Compound, Symmetry, Theory, Result
Ba2CuZnMn2F14, "C2/c, monoclinic", r2SCAN+U, nearest neighbours (Mn–F) 1.83 Å; nearest neighbours (Cu–F) 1.90 Å; nearest neighbours (Zn–F) 2.03 Å; nearest neighbours (Ba–F) 2.64 Å
Rh2CrSi, Cmcm, r2SCAN meta-GGA, nearest neighbours (Rh–Si) 2.41 Å; nearest neighbours (Rh–Cr) 2.65 Å
Tl3InCl6, P42/m, r2SCAN+rVV10, nearest neighbours (In–Cl) 2.52 Å; nearest neighbours (Tl–Cl) 3.15 Å
C6H2Cl4, "P21/c, monoclinic", r2SCAN+rVV10, nearest neighbours (C–H) 1.08 Å; nearest neighbours (C–C) 1.39 Å; nearest neighbours (C–Cl) 1.72 Å
Ni8RuSe8, "Fm-3m, cubic", r2SCAN meta-GGA, nearest neighbours (Ni–Se) 2.29 Å; nearest neighbours (Ru–Se) 2.49 Å
HfTa2Se4S2, "Pm, monoclinic", r2SCAN+rVV10, nearest neighbours (Hf–S) 2.54 Å; nearest neighbours (Ta–Se) 2.60 Å
Rb2Re3Se6, "C2/c, monoclinic", r2SCAN+rVV10, nearest neighbours (Se–Se) 2.44 Å; nearest neighbours (Re–Se) 2.50 Å; nearest neighbours (Rb–Se) 3.29 Å
Tl3Re2NBr10, "I4/mmm, tetragonal", r2SCAN+rVV10, nearest neighbours (Re–N) 1.80 Å; nearest neighbours (Re–Br) 2.50 Å; nearest neighbours (Tl–Br) 3.33 Å
Rb2ScNp3O12, "R-3m, rhombohedral", r2SCAN meta-GGA, nearest neighbours (Np–O) 1.91 Å; nearest neighbours (Sc–O) 2.09 Å; nearest neighbours (Rb–O) 3.34 Å
Hf3TaNi2, Fmm2, r2SCAN meta-GGA, nearest neighbours (Ni–Ni) 2.55 Å; nearest neighbours (Hf–Ni) 2.67 Å; nearest neighbours (Ta–Ni) 2.70 Å
K4HoAc3S8, "R-3m, rhombohedral", r2SCAN+rVV10, nearest neighbours (Ho–S) 2.80 Å; nearest neighbours (Ac–S) 2.97 Å; nearest neighbours (K–S) 3.21 Å
strontium zinc oxide, "R-3m, rhombohedral", r2SCAN meta-GGA, nearest neighbours (Zn–O) 1.74 Å; nearest neighbours (Sr–O) 2.53 Å